DFT results

Ga$_{3}$PAsSb (P3m1, trigonal), on the lattice of In3PAsSb
functional: TASK
calculated band gap: 0.00 eV

Y$_{2}$AgGa (P4/mmm, tetragonal)
functional: HISS
calculated band gap: 0.00 eV

Pd$_{3}$Au (Pmm2, orthorhombic)
functional: hybrid DFT (HSE06)
calculated band gap: 0.00 eV

CuAu$_{2}$Zn (I-4m2, tetragonal)
functional: DFT-PBEsol
calculated band gap: 0.00 eV

GaAl$_{3}$P$_{4}$ (P3m1, trigonal)
functional: DD-PBE0
calculated band gap: 2.44 eV

10H-SiC (P3m1, trigonal), +0.5% uniaxial strain along [0001]
functional: DFT (r2SCAN)
calculated band gap: 2.35 eV
measured: unstrained SiC (phase not stated): band gap = 3.0 eV (indirect, at low temperature)

chalcopyrite CuGaSe$_{2}$, at 0.5 GPa
functional: r2SCAN0
calculated band gap: 2.26 eV
measured: CuGaSe2 (chalcopyrite, I-42d) at ambient pressure: band gap = 1.7 eV (direct)

Hf$_{2}$B (R-3m, rhombohedral)
functional: vdW-DF3-opt2
calculated band gap: 0.00 eV

KLaTe2 (R3m)
functional: PBE0
calculated band gap: 2.98 eV

cubic NiP2 (Pa-3)
functional: SCAN
calculated band gap: 0.00 eV
measured: NiP2 (C2/c): optical gap = 0.73 eV (300 K, direct)

Na$_{2}$SiP$_{2}$ (Ibam, orthorhombic)
functional: DFT-PBEsol
calculated band gap: 0.79 eV

MgAl2Se4 (I-42m), +3% biaxial strain in the (001) plane, other dimensions held
functional: hybrid DFT (HSE06)
calculated band gap: 2.84 eV

2H-YCuO$_{2}$, +1.6% uniaxial strain along [0001], other dimensions held
functional: hybrid DFT (HSE06)
calculated band gap: 3.99 eV
measured: unstrained YCuO2 (phase not stated): optical gap = 3.5 eV

HfPdPtAu (F222)
functional: hybrid DFT (HSE06)
calculated band gap: 0.00 eV

CuSn2Sb (R-3m), on the lattice of AuSn2Sb
functional: hybrid DFT (HSE06)
calculated band gap: 0.00 eV

L10 PtPd (P4/mmm, tetragonal), on the lattice of MnPd
functional: mBEEF
calculated band gap: 0.00 eV

Hf2InB2 (Cmmm), on the lattice of Ti2InB2
functional: r2SCAN-L
calculated band gap: 0.00 eV

Ag$_{2}$ScInS$_{4}$ (I-4, tetragonal)
functional: SCAN0
calculated band gap: 3.58 eV

Sr$_{2}$Ca (R-3m, rhombohedral)
functional: HISS
calculated band gap: 0.00 eV

GeSi$_{4}$C$_{5}$ (P3m1, trigonal), on the lattice of SnSi4C5
functional: GFN1-xTB (tight binding)
calculated band gap: 2.20 eV

K$_{4}$ZnSb$_{2}$ (R-3m, rhombohedral), -1% biaxial strain in the (10-10) plane
functional: hybrid DFT (HSE06)
calculated band gap: 1.46 eV

GeSi$_{5}$ (P3m1, trigonal)
functional: hybrid DFT (HSE06)
calculated band gap: 1.13 eV

LiO$_{2}$Cl (C2/c, monoclinic)
functional: hybrid DFT (HSE06)
calculated band gap: 4.12 eV

CaLaSi$_{2}$ (Pmc2$_{1}$, orthorhombic)
functional: hybrid DFT (HSE06)
calculated band gap: 0.00 eV

PbHgZn$_{2}$S$_{4}$ (R3m, rhombohedral)
functional: DFT (LDA)
calculated band gap: 0.34 eV

CsRbCaCl$_{4}$ (I4mm, tetragonal), +2.4% biaxial strain in the (001) plane, other dimensions held
functional: r2SCANh+SOC
calculated band gap: 6.21 eV

AuZrPO5 (C2/c)
functional: RS-DDH
calculated band gap: 4.71 eV

AuPd$_{2}$Sn$_{2}$Sb (R-3m, rhombohedral), on the lattice of AuIn2Sn2Sb
functional: HSEsol
calculated band gap: 0.00 eV

CdIn$_{2}$SeTe$_{3}$ (P1, triclinic)
functional: GW (G₀W₀@r2SCAN)
calculated band gap: 1.80 eV

Fr2KIBr2 (C2/m)
functional: hybrid DFT (HSE06)
calculated band gap: 4.65 eV

Zr$_{2}$Mo$_{3}$Al (R-3m, rhombohedral), on the lattice of Zr2V3Al
functional: DFT-PBEsol
calculated band gap: 0.00 eV

AgScS$_{2}$ (P3m1, trigonal), on the lattice of AgAlS2
functional: hybrid DFT (HSE06)
calculated band gap: 1.86 eV